First-principles data

vacant Zr site in amorphous Ni$_{50}$Zr$_{50}$, mean of the per-site values
functional: PBEsol on r2SCAN geometries
remark: not checked against measurements; a learned potential made the glass; only 2 sites gave a value; sites were chosen for an easy hop of the host's atom
vacancy-mediated migration barrier of an adjacent Zr atom into the empty site: 0.18 eV